Calculated properties

C on O's site with added H near the interface of amorphous SiO2 on amorphous InGaZnO4 (1.7 Å into the amorphous InGaZnO4 from interface 1) was studied in r²SCAN (remark: one site in one model; the passivant doesn't stay bonded at the defect; its depth differs with its charge; not checked against measurements), where its E_bind of H (isolated-atom reference, positive = stable against loss of the atom), same charge 0 with and without the atom equals 3.62 eV.

Within r²SCAN, (V_O + H) near the interface of polar-oriented GaN with overlying SiO2 (a-SiO2/GaN(0001) Ga-face, interface 1, 1.2 Å into the a-SiO2) (remark: one site in one model; includes a wider rearrangement of the stack; not checked against measurements) is found to have an E_bind of H (isolated-atom reference, positive = stable against loss of the atom), same charge +1 with and without the atom of 3.51 eV, a H removal energy referenced to the free atom at E_F = (E_c + E_v)/2 of GaN (positive if bound) of 2.76 eV and a hydrogen binding energy referenced to the isolated atom in the n-type limit (Fermi energy at the CBM of GaN, positive if favorable) of 2.75 eV.

tin on the gallium site with added hydrogen near the interface of a-HfO2 on a-InGaZnO4 (in the amorphous InGaZnO4, 1.2 Å away from interface 1) was studied in r²SCAN (remark: one site in one model; includes a wider rearrangement of the stack; an unsure charge correction; not checked against measurements), where its E_bind of H (isolated-atom reference, positive = stable against loss of the atom), same charge +1 with and without the atom equals 1.36 eV, its binding energy of H relative to a free H atom (positive if bound), Fermi level at the VBM of amorphous InGaZnO4 equals 4.71 eV, its E_bind of H (isolated-atom reference, positive = stable against loss of the atom), E_F at mid-gap of amorphous InGaZnO4 equals 3.95 eV and its E_b(H) at E_F = E_C of a-InGaZnO4 (vs. free H atom, E_b > 0 means bound) equals 3.20 eV.

Within HSE, a carbon dangling bond (three silicon neighbors) with added hydrogen near the interface between SiO2 and the polar faces of 4H-SiC (model 4) (in the 4H-SiC, 0.9 Å away from interface 2 with SiO2, C face (000-1)) (remark: one site in one model; a lower structure may be missing; this method missed its lab check) is found to have an E_bind of H (isolated-atom reference, positive = stable against loss of the atom), same charge 0 with and without the atom of 4.41 eV, a binding energy relative to an isolated H atom (positive if bound) with the Fermi level at the 4H-SiC valence band maximum of 4.41 eV, a H removal energy referenced to the free atom at E_F = (E_c + E_v)/2 of 4H-SiC (positive if bound) of 4.41 eV and a BE w.r.t. free H atom (positive = bound, E_F at 4H-SiC CB edge) of 3.04 eV.

nitrogen on the oxygen site with added hydrogen near the interface of a-Al2O3 on a-InGaZnO4 (in the amorphous InGaZnO4, 0.2 Å away from interface 1) was studied in HSE (remark: one site in one model; includes a wider rearrangement of the stack; the passivant doesn't stay bonded at the defect; not checked against measurements), where its E_bind of H (isolated-atom reference, positive = stable against loss of the atom), same charge +3 with and without the atom equals 3.58 eV.

Within HISS, a near-interface V_O–H complex for SiO2 on Si0.75Ge0.25(110) pseudomorphically strained to Si (in the amorphous SiO2, 0.3 Å away from interface 1) (remark: one site in one model; not checked against measurements) is found to have an E_bind of H (isolated-atom reference, positive = stable against loss of the atom), same charge 0 with and without the atom of 1.51 eV, a binding energy relative to an isolated H atom (positive if bound) with the Fermi level at the valence band maximum of Si0.75Ge0.25 of 2.07 eV, a H removal energy referenced to the free atom at E_F = (E_c + E_v)/2 of Si0.75Ge0.25 (positive if bound) of 1.51 eV and a hydrogen binding energy referenced to the isolated atom in the n-type limit (Fermi energy at the CBM of Si0.75Ge0.25, positive if favorable) of 1.52 eV.

a V_O–H pair near the amorphous SiO2/β-Ga2O3(-201) heterointerface (β-Ga2O3, d = 1.0 Å from interface 1) was studied in r²SCAN (remark: one site in one model; the passivant doesn't stay bonded at the defect; an unsure charge correction; its depth differs with its charge; not checked against measurements), where its binding energy (positive if bound) relative to a free H atom (Fermi level at the VBM of β-Ga2O3) equals 4.64 eV and its binding energy (positive if bound) relative to a free H atom (Fermi level at mid-gap of β-Ga2O3) equals 3.12 eV.

Within HSE, a near-interface V_O–H defect in the o-Hf0.5Zr0.5O2(100)/a-SiO2 stack (depth into orthorhombic Hf0.5Zr0.5O2 from interface 2: 1.8 Å) (remark: one site in one model; not checked against measurements) is found to have an E_bind of H (isolated-atom reference, positive = stable against loss of the atom), same charge +1 with and without the atom of 3.62 eV, an E_bind of H (isolated-atom reference, positive = stable against loss of the atom), same charge 0 with and without the atom of 2.78 eV, an E_bind of H (isolated-atom reference, positive = stable against loss of the atom), same charge -1 with and without the atom of 2.98 eV and a binding energy (positive if bound) relative to a free H atom (Fermi level at the CBM of orthorhombic Hf0.5Zr0.5O2) of 2.32 eV.

Within HISS, a near-interface V_O–H defect in the o-Hf0.5Zr0.5O2(100)/a-Al2O3 stack (in the amorphous Al2O3, 0.0 Å away from interface 1) (remark: one site in one model; not checked against measurements) is found to have an E_bind of H (isolated-atom reference, positive = stable against loss of the atom), same charge +1 with and without the atom of 3.61 eV, an E_bind of H (isolated-atom reference, positive = stable against loss of the atom), same charge 0 with and without the atom of 3.04 eV, an E_bind of H (isolated-atom reference, positive = stable against loss of the atom), same charge -1 with and without the atom of 3.23 eV and a binding energy (positive if bound) relative to a free H atom (Fermi level at the CBM of orthorhombic Hf0.5Zr0.5O2) of 3.23 eV.